Computed values

Compound; Space group; System; Functional; Remark; Result
monoclinic Tl2Ga3P3S3; Pm, No. 6; -; PBEsol+D3; -; formation energy -0.31 eV/atom
Zr3CuZn2; P4/mmm; on the lattice of Ti3CuZn2; r²SCAN; -; lowest optical phonon at the zone centre (negative if imaginary) 104.3 cm⁻¹
trigonal CdGa2GeO6; P-3m1, No. 164; -; TASK; -; calculated smallest direct gap 0.463 eV
monoclinic Ag4Au2TaNbSe7S; Pm, No. 6; -; GGA-PBEsol; -; volume 27.6 Å³/atom
tetragonal LaMgPtGe2; I-4m2, No. 119; constrained to the SrMgPtGe2 lattice; r²SCAN; -; resistivity at 300 K 23.5 μΩ cm
tetragonal In4NP2Sb; P-4m2, No. 115; -; GGA-PBEsol; -; volume 24.4 Å³/atom
orthorhombic zinc metavanadate; Amm2, No. 38; (001) in-plane biaxial strain of +2%, no out-of-plane cell relaxation; r²SCAN; doubtful: two programs disagree under PBEsol; shortest distance from V to its first shell of neighbours 1.567 Å
orthorhombic Co2InB2; Cmmm, No. 65; -; LAK; -; calculated band gap 0.00 eV